First-principles data

orthorhombic magnesium zirconium oxide (Mg₃Zr₂O₇) [Cmc2₁] by DFT-PBEsol → calculated energy band gap 4.4 eV
orthorhombic Ti₂N₂O [Cmc2₁] by HSEsol → calculated energy band gap 3.1 eV
rhombohedral Cs₂ZnSeSO₆ [R-3m], +1% biaxial strain in the (0001) plane by DFT (LDA) → calculated energy band gap 3.7 eV
rhombohedral indium gallium phosphide (In₆GaP₇) [R3m], on the lattice of In6GaAs7 by DFT-PBEsol → calculated energy band gap 0.0 eV